According to CHGNet 0.3.0 (machine-learned potential), HfTiTaN3 (hafnium titanium tantalum nitride) (space group P-3m1) (-1.5% biaxial strain in the (0001) plane) has an energy relative to the unstrained cell of 2.977 meV/atom and a mean in-plane stress, positive in tension of -2.895 GPa. At the rigid-ion Morse (force field) level, Ba2ZrTiO6 (barium zirconium titanium oxide) (space group P4/mmm) (+2% uniaxial strain along [001], other dimensions held) shows an energy relative to the unstrained cell of 4.843 meV/atom and a uniaxial stress, positive in tension of 5.420 GPa. According to vdW-DF-C09, KLaSiS4 (space group P21/m) (-1.2% biaxial strain in the (001) plane) has an energy relative to the unstrained cell of 1.590 meV/atom and a mean in-plane stress, positive in tension of -0.894 GPa. At the MACE-MPA-0 (machine-learned potential) level, the Co-Cu compound CoCu (space group P3m1) (+1.5% biaxial strain in the (0001) plane, other dimensions held) shows an energy relative to the unstrained cell of 6.269 meV/atom and a mean in-plane stress, positive in tension of 5.605 GPa. At the MACE-MPA-0 (machine-learned potential) level, NbTi3O8 (space group P2/m) (+1% biaxial strain in the (010) plane) shows an energy relative to the unstrained cell of 1.983 meV/atom and a mean in-plane stress, positive in tension of 2.821 GPa. According to PET-OMat-S (machine-learned potential), Hf1 Nb1 O8 Ta1 Zr1 (space group Cmm2) (+2% uniaxial strain along [100]) has an energy relative to the unstrained cell of 5.205 meV/atom and a uniaxial stress, positive in tension of 6.404 GPa. According to DFT-PBEsol, PtNiGe2 (space group Pmn21) (+1% uniaxial strain along [001]) (remark: doubtful: it includes the strain energy of another functional's geometry) has an energy relative to the unstrained cell of 2.675 meV/atom. At the r²SCAN+D3(BJ)-ATM level, O6 Se2 Ti1 (space group P21/c) (+3% biaxial strain in the (100) plane) shows an energy relative to the unstrained cell of 4.894 meV/atom and a mean in-plane stress, positive in tension of 1.691 GPa. At the DFT-PBE level, wurtzite CdO (space group P63mc) (+3% biaxial strain in the (11-20) plane, other dimensions held) shows an energy relative to the unstrained cell of 16.91 meV/atom and a mean in-plane stress, positive in tension of 5.223 GPa. At the DFT-PBE level, a two-dimensional crystal of WMo3O12 (tungsten molybdenum oxide) (+2% biaxial strain in its plane) shows an energy relative to the unstrained cell of 4.063 meV/atom and a mean in-plane stress, positive in tension of 2.466 N/m. At the PET-MAD-S 1.6 (machine-learned potential) level, HfCoNiSi2 (hafnium cobalt nickel silicide) (space group I-4m2) (-2.4% biaxial strain in the (001) plane, other dimensions held) shows an energy relative to the unstrained cell of 19.51 meV/atom and a mean in-plane stress, positive in tension of -10.59 GPa. According to DFT-PBEsol, W3MoO12 (tungsten molybdenum oxide) (space group P4/mmm) (-2% uniaxial strain along [001]) has an energy relative to the unstrained cell of 11.87 meV/atom and a uniaxial stress, positive in tension of -13.83 GPa. According to PET-OMat-S (machine-learned potential), zinc-blende AlP (space group F-43m) (+2% biaxial strain in the (001) plane) has an energy relative to the unstrained cell of 6.322 meV/atom and a mean in-plane stress, positive in tension of 2.395 GPa. According to DFT-PBEsol, α-cristobalite SiO2 (+1% uniaxial strain along [001]) has an energy relative to the unstrained cell of -0.023 meV/atom and a uniaxial stress, positive in tension of 0.422 GPa. According to PET-OMAD-S (machine-learned potential), ZrNbN2 (zirconium niobium nitride) (space group I41/amd) (+3% biaxial strain in the (001) plane, other dimensions held) has an energy relative to the unstrained cell of 37.89 meV/atom and a mean in-plane stress, positive in tension of 16.77 GPa. According to SevenNet-l3i5 (machine-learned potential), CoNiO2 (cobalt nickel oxide) (space group R-3m) (-3.6% biaxial strain in the (0001) plane) (remark: doubtful: it relaxed to a cell whose proportions differ from the given one's by over 8%) has an energy relative to the unstrained cell of 21.10 meV/atom and a mean in-plane stress, positive in tension of -9.503 GPa. According to DFT-PBEsol, HfSnO4 (hafnium tin oxide) (space group Cmmm) (+2.4% uniaxial strain along [001], other dimensions held) has an energy relative to the unstrained cell of 8.950 meV/atom and a uniaxial stress, positive in tension of 9.900 GPa. According to DFT (r2SCAN), Ga5AlSb6 (gallium aluminum antimonide) (space group P3m1) (+1.5% biaxial strain in the (11-20) plane, other dimensions held) has an energy relative to the unstrained cell of 4.923 meV/atom and a mean in-plane stress, positive in tension of 1.843 GPa. According to DFT (LDA), Pb1 S1 Se1 Sn1 (space group Pm) (-2.25% uniaxial strain along [010], other dimensions held) has an energy relative to the unstrained cell of 3.647 meV/atom and a uniaxial stress, positive in tension of -2.108 GPa. According to EAM (force field), the Ag-Al compound AgAl (space group R-3m) (+1.6% uniaxial strain along [0001]) (remark: doubtful: it relaxed to a cell whose proportions differ from the given one's by over 8%) has an energy relative to the unstrained cell of 1.230 meV/atom and a uniaxial stress, positive in tension of 1.426 GPa. According to DFT (r2SCAN), Sb1 Te1 Th1 (space group P4/nmm) (-1% biaxial strain in the (100) plane) has an energy relative to the unstrained cell of 2.130 meV/atom and a mean in-plane stress, positive in tension of -1.120 GPa. At the DFT-PBEsol level, Cu2GaAlO4 (copper gallium aluminum oxide) (space group P-3m1) (+1% uniaxial strain along [11-20], other dimensions held) shows an energy relative to the unstrained cell of 0.729 meV/atom and a uniaxial stress, positive in tension of 2.607 GPa. At the DFT (LDA) level, wurtzite CdS (space group P63mc) (+2% biaxial strain in the (10-10) plane) shows an energy relative to the unstrained cell of 4.902 meV/atom and a mean in-plane stress, positive in tension of 1.760 GPa. At the DFT-PBEsol level, GaAlSb2 (gallium aluminum antimonide) (space group R3m) (+3.38% shear strain between [1-100] and [11-20]) shows an energy relative to the unstrained cell of 3.354 meV/atom and a shear stress of 1.101 GPa.